Calculated properties

| compound | system | functional | remark | ΔE‡ relative to the adsorbed state [eV] | transition-state energy relative to the separated reactants [eV] | Ea,rev (from the adsorbed products) [eV] | effective activation energy Ea,eff (largest uphill climb from any state to a later one, desorption included) [eV] |
|---|---|---|---|---|---|---|---|
| α-cristobalite SiO2(101) with 4.9 Q3 silanols per nm² | etch step (*O)3SiF + HF(g) + H2O(g) → (*O)2SiF2 + *OH + H2O(g) (HF breaking the Si-O back bond, with H2O as the proton's relay; biaxially strained by +4%), 1.76 nm² slab cell | rev-vdW-DF2//r²SCAN+rVV10 | r2SCAN+rVV10 missed its lab check on barriers | 1.07 | -0.27 | 0.54 | 1.14 |